compound; symmetry; system; theory; result
(11-20)-oriented trigonal ordered CuIn0.5Ga0.5O2 surface; P-3m1, #164; 4.7 Å film; PBEsol; calculated smallest valence-to-conduction band gap at the same k-point 0.370 eV
monoclinic ordered Ge0.5Si0.5O2; P2_1/c, #14; neutral Ge-on-Si antisite defect, 36-atom cell; PBEsol; "average outward displacement of the defect's nearest neighbors 0.071 Å; max. displacement of host atoms 0.086 Å"